Compound	Space group	System	Functional	Remark	Result	experiment
NbO8TaY2	C2, no. 5	Nb_i (q = 0), 24-atom simulation cell	DFT-PBEsol	-	maximum host-atom displacement 0.274 Å	-
Hf2Se8TaZr	C2/m, no. 12	ultrathin sheet, 1 ML	PBE+D3(BJ)	-	cleavage energy Ecl 0.48 J/m2	-
titanium dioxide (001)	Pnma, no. 62	thickness t = 13.5 Å	DFT-PBEsol	-	specific surface energy 0.79 J/m2	TiO2 (rutile, P42/mnm): mean surface energy = 2.2 J/m² (anhydrous surface)
triniobium tin (111)	Pm-3m, no. 221	thickness t = 4.8 Å	WC	doubtful: the k-mesh, or the interpolation on it, may be too coarse	density of states N(E) averaged over approximately EF ± 0.2 eV 1.105 states/eV per atom	-